Calculated properties

| Formula | Symmetry | Case | Functional | Remark | Result |
|---|---|---|---|---|---|
| amorphous In-Ga mixed oxide with a molar In-to-Ga ratio of 1:1 | - | O atom (bonded to 1 In and 2 Ga; 2.74 Å from the defect) at an O vacancy holding one H (charge -1; as H on metal; the missing O was bonded to 2 In and 2 Ga; nearest metals Ga at 2.3 Å, In at 2.3 Å, Ga at 2.5 Å, In at 2.7 Å and Ga at 2.8 Å) | LAK on r²SCAN geometries | such values missed their lab check; a learned potential made the glass; it may ionize in a larger cell; metals trap two of the electrons, and in HSE06 such forms are almost never as stable as charge +1 | C_Q (e²qQ/h) of ¹⁷O 6.06 MHz |
| Hf | P63/mmc | Sb migration by the vacancy mechanism, on Hf's site, paired with a vacancy of Hf | DFT-r2SCAN | this method missed its lab check on differences between solutes | activation energy for diffusion including vacancy formation, thermal equilibrium vacancies 3.24 eV; Ea for diffusion at constant cv 0.72 eV |
| interstitial O at the Σ3 (112)[1-10] symmetric tilt grain boundary in diamond-cubic Si | - | charge 0e, solute coverage 1/1.45 nm⁻² | DD-PBE0 | not checked against measurements | E_seg,min (from a bulk Si interstitial site, negative if bound) -0.76 eV |
| clean (1̄11) facet of m-HfO₂ | - | band of the rock of CH3 bonded to Si (the 2nd highest in wavenumber of 3 such; one mode per cell) at the reacting site after the step SiMe2(NMe2)2 → SiMe2(NMe2)* + NMe2*, 1.3 nm² supercell | r²SCAN+rVV10 | such values missed their lab check in r2SCAN+rVV10; the product may have lower forms | wave number (harmonic) 740 cm-1; harmonic frequency with H replaced by D 576 cm-1 |